First-principles data

According to HSE, the H interstitial at the a-SiO2/a-InGaZnO4 interface, structural model 2 (on the a-InGaZnO4 side, 5.0 Å from interface 1, bonds: 1 O at charge +1, 2 In at charge -1, Fermi level at the valence band maximum of a-InGaZnO4, chemical potential from H2 molecules) (remark: one site in one model; not checked against measurements) has a formation energy, charge state +1 of -2.93 eV and a formation energy, charge state -1 of 3.92 eV. At the HISS level, oxygen vacancy near the GeO2/Ge(001) interface (0.1 Å into a-GeO2 from interface 2, 2 Ge neighbors (E_F = E_VBM of Ge, μ set by O2 molecules)) (remark: one site in one model; not checked against measurements) shows a formation energy, charge state 0 of 3.01 eV, a formation energy, charge state -1 of 5.30 eV and a formation energy, charge state -2 of 6.27 eV. According to HSE, a H2_i molecule in a-In-Ga-Zn-O at an In:Ga:Zn atomic ratio of 3:1:1 (averaged over sites bordering voids, Fermi level at the bottom of the conduction band, H2 gas as reference) (remark: a learned potential made the glass; not checked against measurements) has a formation energy of the 0 charge state without dissociation of H2 of 0.21 eV. According to r²SCAN, H interstitial near the amorphous HfO2/amorphous Al2O3 interface (on the a-HfO2 side, 4.5 Å from interface 2, bonds: 1 O at charge +1, 2 Hf at charge -1, Fermi level at the valence band maximum of a-HfO2, chemical potential from H2 molecules) (remark: one site in one model; not checked against measurements) has a formation energy, charge state +1 of -2.12 eV. According to rev-vdW-DF2, cyclic CCH(O)CH2CH2CCHCH2CH2 adsorbed on the Ir(111) surface (remark: this method missed its lab check) has a formation energy E_f with respect to gaseous H2O, CH4 and H2 of 6.71 eV. According to r2SCAN+rVV10//rev-vdW-DF2, CH2OH on the (10-11) surface of ruthenium (remark: the same calculation in rev-vdW-DF2 missed its lab check) has a formation energy E_f with respect to gaseous CH4, H2O and H2 of 0.51 eV. At the r²SCAN level, interstitial Cl in amorphous In-Ga-Zn-O with an In:Ga:Zn atomic ratio of 5:1:6 (at a site where it rests at charge -1 as a chloride ion, with Cl bonded to Zn at 2.32 Å, Zn at 2.38 Å, In at 2.97 Å, Fermi level at the conduction band minimum, against ½Cl2) (remark: a learned potential made the glass; not checked against measurements; one site in one model) shows a formation energy of the defect in the -1 charge state of -0.80 eV. According to r²SCAN, low-density a-InGaZnO4 (4.75 g/cm³) with interstitial O (at a site where it rests at charge 0 as a peroxide ion, with O bonded to Ga at 1.90 Å, Ga at 1.95 Å, and O bonded to Zn at 2.07 Å, In at 2.33 Å, Fermi level at the conduction band minimum, against ½O2) (remark: a learned potential made the glass; not checked against measurements, and a related check on crystals missed; a single hole may be bound too weakly; one site in one model) has a formation energy of the defect in the -1 charge state of 0.00 eV. According to optB88-vdW//rev-vdW-DF2, SiBrI/MoSi2(10-11) (hexagonal phase, Si termination) (remark: the same calculation in rev-vdW-DF2 missed its lab check; the surface itself rearranges; some starts fell apart, so it may be short-lived) has a formation energy relative to HBr(g), SiH4(g), HI(g) and H2(g) of -2.78 eV. At the HISS level, interstitial O in amorphous In-Ga-O with an In/Ga atomic ratio of 1/5 (site that forms a peroxide in charge state 0, with O–Ga bond lengths of 1.91 and 2.07 Å for one O and 1.98 and 2.29 Å for the other, E_F at the CBM, referenced to ½O2) (remark: a learned potential made the glass; not checked against measurements, and a related check on crystals missed; one site in one model) shows a formation energy of the defect in the 0 charge state of 1.23 eV and a formation energy of the defect in the -2 charge state of -1.88 eV. At the HSE level, N on O's site in amorphous In-Ga-Zn oxide (In:Ga:Zn = 2:3:1) (at an O site originally bonded to Ga at 1.95 Å, Ga at 2.12 Å, In at 2.13 Å, In at 2.30 Å, Fermi level at the conduction band minimum, against ½N2 and ½O2) (remark: a learned potential made the glass; not checked against measurements, and a related check on crystals missed; a single hole may be bound too weakly; one site in one model) shows a formation energy of the defect in the 0 charge state of 4.79 eV. At the RPBE//rev-vdW-DF2 level, H/CoSi(100) (Co/Si termination, Si precoverage 12.8 nm⁻²) (A = 1.56 nm²) (remark: the same calculation in rev-vdW-DF2 missed its lab check on clean surfaces) shows a ΔE_f (vs. H2(g)) of -0.53 eV. According to optB88-vdW//rev-vdW-DF2, Cp adsorbed on Al/Ni-terminated NiAl(110) precovered with 3.7 I per nm² (A = 1.64 nm²) (remark: the same calculation in rev-vdW-DF2 missed its lab check on clean surfaces) has a formation energy (reference species: CH4(g), H2(g)) of 5.30 eV. At the HSE level, an O vacancy in amorphous Ga-Zn oxide (Ga:Zn = 5:1) (mean over 20 sites with 3 Ga around the O site, Fermi level at the conduction band minimum, against ½O2) (remark: a learned potential made the glass; not checked against measurements) shows a formation energy of the defect in the 0 charge state of 3.81 eV. According to r2SCAN+rVV10//rev-vdW-DF2, CCHCHCHC adsorbed on Si-terminated TaSi2(10-12) (remark: the same calculation in rev-vdW-DF2 missed its lab check) has a formation energy (reference species: CH4(g), H2(g)) of 6.07 eV. At the HSE level, a N2_i molecule in a-In-Ga-Zn-O at an In:Ga:Zn atomic ratio of 3:1:2 (averaged over sites bordering voids, Fermi level at the bottom of the conduction band, N2 gas as reference) (remark: a learned potential made the glass; not checked against measurements; without dispersion) shows a formation energy of the defect in the 0 charge state of 1.42 eV.